DFT results

## CuGaTe<sub>2</sub> in Pna2<sub>1</sub>, #33
HSE06 results
theoretical band gap: 1.5 eV
measured: CuGaTe2 (chalcopyrite, I-42d): band gap 1.23 eV

## BeCoF<sub>6</sub> in R-3, #148
r2SCAN results
calculated density: 4.06 g cm⁻³
atomisation energy per atom: 4.07 eV atom⁻¹

## Zr<sub>5</sub>F<sub>16</sub> in P4/nnc, #126
r2SCAN results
calculated density: 5.18 g cm⁻³
E<sub>hull</sub> (compound itself excluded from the hull): 71 meV per atom
atomisation energy per atom: 5.81 eV atom⁻¹

## Rb2Sn2O3 in R-3m
r2SCAN results
electron DOS mass: 0.79 m₀
lightest principal electron mass: 0.42 m₀
m*<sub>e</sub> along the heaviest axis: 0.62 m₀
splitting between the lowest and next conduction bands at the conduction band minimum: 0.00 eV
valence-band DOS effective mass: 0.26 m₀
hole effective mass in the lightest direction: 0.24 m₀

## CaPb<sub>2</sub>AuO<sub>6</sub> in Cmmm, #65
r2SCAN results
net magnetization: 0.0 μ_B/atom

## Ba<sub>2</sub>Ca<sub>2</sub>Sb<sub>2</sub>Te in P2<sub>1</sub>2<sub>1</sub>2<sub>1</sub>, #19, temperature: 300
Boltzmann equation in PET-MAD, on a structure that the potential relaxed and DFT didn't results
average lattice thermal conductivity at room temperature from the Boltzmann transport equation with a machine-learned potential: 0.66 W m-1 K-1
BTE-calculated κ<sub>latt</sub> in the direction of easiest heat flow at room temperature (ML interatomic potential): 0.71 W m-1 K-1
κ<sub>L</sub> along the lowest-κ direction at room temperature (MLIP, BTE): 0.59 W m-1 K-1
anisotropy factor κ<sub>lat</sub>(max)/κ<sub>lat</sub>(min) at room temperature from the BTE with MLIP force constants: 1.21
mean lattice contribution to the thermal conductivity at room temperature with all elements monoisotopic (Boltzmann equation, machine-learnt potential): 0.66 W m-1 K-1
mean relative phonon linewidth at room temperature (BTE, machine-learning potential): 2.7 %

## ordered Na<sub>0.5</sub>Li<sub>0.5</sub>BaSb in Pmma, #51
r2SCAN+rVV10 results
m<sub>h</sub>* along the heaviest direction: 0.57 m₀
valence-band DOS effective mass: 0.32 m₀
splitting between the top two valence bands at the VBM: 0.21 eV
minimum energy spacing between the highest and second-highest valence bands near the band edge: 0.14 eV
e–h directional contrast: 7.9
heavier-carrier mean m*: 0.40 m₀

## Sr2C6P in P-3m1
r2SCAN+rVV10, for the best-conducting or the mean polarisation results
lowest plasmon resonance energy (max-conductivity or avg. polarization): 1.84 eV

## NaZn<sub>4</sub>P<sub>3</sub> in P4/mmm, #123
r2SCAN+rVV10 results
V/N: 19 A^3/atom

## Zn2Pt3O8 in R-3m
r2SCAN results
theoretical E<sub>g</sub>^dir: 0.82 eV

## ZrSnSe<sub>4</sub> in Cmc2<sub>1</sub>, #36
HSE06 results
theoretical E<sub>g</sub>^dir: 1.08 eV

## YTh<sub>2</sub>C in P-3m1, #164
r2SCAN results
calculated density: 8.52 g cm⁻³
E<sub>hull</sub> (compound itself excluded from the hull): 102 meV per atom
atomisation energy per atom: 6.07 eV atom⁻¹